| formula | symmetry | case | functional | remark | mean initial-state C 1s binding energy shift of 3 atoms at 3.0 Å from the defect centre, relative to the pristine crystal [eV] | mean initial-state C 1s binding energy shift of 2 atoms at 4.0 Å from the defect centre, relative to the pristine crystal [eV] |
|---|---|---|---|---|---|---|
| carbon | Fd-3m, No. 227 | Si_{C}–Al_{C}, q = +1 | r2SCAN | such values missed their lab check; one k-point can split like atoms by about 0.3 eV | 1.89 | 1.07 |